DFT results

| crystal | case | functional | remark | result |
|---|---|---|---|---|
| an antiparallel bilayer of GaSe-type AlS on H-MoTe2 in AbA CbbC stacking | sites lettered from the bottom, anions in capitals, strained to a common lattice | HSE06 on r²SCAN+rVV10 geometries | not checked against measurements | calculated bandgap energy 1.18 eV |
| rock-salt MgO with 1 Be for Mg in 16 formula units | (111) film at -1% biaxial strain, space group Cm | DD-PBE0 on r²SCAN+rVV10 geometries | not checked against measurements | calculated bandgap energy 8.04 eV |
| t-phase Hf0.5Zr0.5O2 (P42/nmc) with 6.25% Ga (cation-site basis) and 1.56% compensating O vacancies (O-site basis) | Hf15Zr15Ga2O63 SQS supercell, one configuration, matched to the polar phase's (001) plane at 0% biaxial strain, own lowest-energy orientation | r2SCAN | not checked against measurements; the tetragonal cell is distorted, and is tetragonal only on average | calculated bandgap energy (counting any defect levels) 4.65 eV |
| wurtzite Ga0.75Sc0.25N with 4.17% In on the cation sublattice | σ = 0, Ga34Sc12In2N48 SQS (one configuration), lowest path found for P reversal of 48 f.u., no constraint on the path | HSE06 on r²SCAN+rVV10 geometries | - | calculated bandgap energy (at the transition state) 3.12 eV |
| t-phase ZrO2 (P42/nmc) with 3.12% Ca (cation-site basis) and 1.56% compensating O vacancies (O-site basis) | Zr31CaO63 SQS supercell, one configuration, matched to the polar phase's (111) plane at +1% biaxial strain, own lowest-energy orientation | LDA | not checked against measurements | calculated bandgap energy (counting any defect levels) 3.86 eV |
| Hf0.5Zr0.5O2:La (Pca2₁, 18.8% cation-site substitution, 4.69% of O sites vacant for charge balance) | zero stress, one Hf13Zr13La6O61 special quasirandom structure (SQS) | HSE06 | not checked against measurements; the polar phase is strongly distorted | calculated bandgap energy (counting any defect levels) 5.39 eV |
| layered hexagonal (held flat) Al0.83Sc0.17N with In on 4.17% of the cation sites | stress-free, one quasi-random Al38Sc8In2N48 cell | LDA | the same calculation in HSE06 missed its lab check | calculated bandgap energy (counting any defect levels) 2.17 eV |
| Al-substituted polar orthorhombic ZrO2 with Al on 6.25% of cation sites, having compensating vacancies on 1.56% and uncompensated vacancies on 3.12% of its O sites | zero stress, one Zr30Al2O61 special quasirandom structure (SQS) | HSE06 | not checked against measurements | calculated bandgap energy (counting any defect levels) 1.71 eV |
| perovskite CaZrO3 | (111) film at +2% biaxial strain, space group P21/c | HSE06 on r²SCAN+rVV10 geometries | not checked against measurements | calculated bandgap energy 5.63 eV |
| wurtzite AlN with 4.17% B on the cation sublattice | (0001) film, in-plane biaxial strain -3%, a single quasi-random Al46B2N48 configuration, best (lowest) unconstrained path found for reversing P in 48 f.u. | HSE06 on r²SCAN+rVV10 geometries | - | calculated bandgap energy (at the transition state) 5.52 eV |
| t-phase Hf0.5Zr0.5O2 (P42/nmc) with 6.25% Lu (cation-site basis) and 1.56% compensating O vacancies (O-site basis) | zero stress, one Hf15Zr15Lu2O63 special quasirandom structure (SQS) | HSE06 on r²SCAN+rVV10 geometries | not checked against measurements | calculated bandgap energy (counting any defect levels) 5.74 eV |
| an antiparallel bilayer of SnS2 in AbC AcB stacking | under a vertical pressure of 4 GPa, sites lettered from the bottom, anions in capitals | HSE06 on r²SCAN+rVV10 geometries | not checked against measurements | calculated bandgap energy 2.24 eV |
| monoclinic (P21/c) ZrO2 with Gd on 6.25% of the cation sites and compensating vacancies on 1.56% of the O sites | clamped to the polar phase's (001) plane at 0% biaxial strain, in its own lowest orientation, one quasi-random Zr30Gd2O63 cell | HSE06 on r²SCAN+rVV10 geometries | not checked against measurements; 4f levels left out | calculated bandgap energy (counting any defect levels) 5.24 eV |
| rutile TiO2 | (100) film at -3% biaxial strain, space group Pnnm | HSE06 on r²SCAN+rVV10 geometries | not checked against measurements | calculated bandgap energy 3.63 eV |
| Sn-doped monoclinic HfO2 (P21/c) with 6.25% of cation sites substituted | Hf30Sn2O64 SQS supercell, one configuration, matched to the polar phase's (111) plane at -2% biaxial strain, own lowest-energy orientation | r²SCAN+rVV10 | not checked against measurements; the monoclinic phase is strongly distorted | calculated bandgap energy (counting any defect levels) 4.75 eV |
| hexagonal wurtzite Al0.67Sc0.33N having Be on 18.8% of its cation sites and compensating vacancies on 6.25% of its N sites | zero stress, one Al23Sc16Be9N45 special quasirandom structure (SQS) | HSE06 | this method missed its lab check | calculated bandgap energy (counting any defect levels) 3.11 eV |
| t-phase ZrO2 (P42/nmc) with 3.12% Mg (cation-site basis) and 1.56% compensating O vacancies (O-site basis) | Zr31MgO63 SQS supercell, one configuration, matched to the polar phase's (111) plane at +1% biaxial strain, own lowest-energy orientation | HSE06 on r²SCAN+rVV10 geometries | not checked against measurements | calculated bandgap energy (counting any defect levels) 5.61 eV |
| Hf0.5Zr0.5O2:Gd (Pca2₁, 6.25% cation-site substitution, 1.56% of O sites vacant for charge balance) | (111)-oriented film at 0% epitaxial strain, biaxial, one Hf15Zr15Gd2O63 special quasirandom structure, uniform switching through the t-phase | HSE06 on r²SCAN+rVV10 geometries | 4f levels left out | calculated bandgap energy (at the transition state) 5.24 eV |
| layered hexagonal (held flat) GaN with Gd on 16.7% of the cation sites | stress-free, one quasi-random Ga40Gd8N48 cell | PBEsol | the same calculation in HSE06 missed its lab check; 4f levels left out | calculated bandgap energy (counting any defect levels) 1.08 eV |
| polar orthorhombic (Pca21) Hf0.5Zr0.5O2 with Nb on 12.5% of the cation sites and compensating vacancies on 3.12% of the cation sites | stress-free, one quasi-random Zr14Hf13Nb4O64 cell, uniform polarization reversal with the polar and spacer layers swapping roles | HSE06 on r²SCAN+rVV10 geometries | the band's highest image may be no saddle | calculated bandgap energy (at the transition state) 4.55 eV |
| W-substituted orthorhombic Pca2_1 HfO2 (W on 6.25% of cation sites) compensated by vacancies on 3.12% of cation sites | zero stress, single Hf29W2O64 SQS, homogeneous polarization switching via the tetragonal phase | HSE06 on r²SCAN+rVV10 geometries | the tetragonal structure is distorted | calculated bandgap energy (at the transition state) 4.10 eV |
| tetragonal (P42/nmc) ZrO2 with Ge on 25% of the cation sites | stress-free, one quasi-random Zr24Ge8O64 cell | HSE06 on r²SCAN+rVV10 geometries | not checked against measurements; the tetragonal cell is distorted, and is tetragonal only on average | calculated bandgap energy (counting any defect levels) 4.97 eV |
| zinc blende GaN with compensating vacancies on 2.08% of the cation sites and compensating vacancies on 2.08% of the N sites | stress-free, Ga47N47 cell | r2SCAN | the same calculation in HSE06 missed its lab check | calculated bandgap energy (counting any defect levels) 0.44 eV |
| wurtzite Al0.75Sc0.25N with 25% Ga on the cation sublattice | zero stress, one Al24Sc12Ga12N48 special quasirandom structure (SQS) | HSE06 | this method missed its lab check | calculated bandgap energy (counting any defect levels) 4.61 eV |